Computed values

Compound & Space group & System & Theory & Result \\
\hline
Pd3PtBi4 & Cm & - & r²SCAN & formation energy from the elements -0.24 eV atom⁻¹ \\
Fe3Ir4 & I4/mmm & - & r²SCAN & bulk modulus B0 255 GPa \\
Cu2GeTeS2 & #44 & - & r²SCAN & density ρ 5.19 g/cc; decomposition energy (negative if stable) 25 meV/atom; energy of cohesion 3.61 eV atom⁻¹ \\
KCu2NbS4 & #40 & - & r2SCANh & calculated Eg 2.64 eV \\
ordered Cd0.2Zn0.8Se & #119 & neutral vacancy on the Zn sublattice (VZn), Zn-rich & r2SCAN+rVV10 & formation energy E_f 3.63 eV \\
SrSe2S & #113 & - & r2SCAN+rVV10 & formation energy from the elements -1.14 eV atom⁻¹ \\
ScInS3 & #109 & - & r²SCAN & shear modulus of elasticity 25 GPa; modulus of elasticity 66 GPa \\
KPd3Hg2 & #191 & - & r²SCAN & formation energy from the elements -0.27 eV atom⁻¹ \\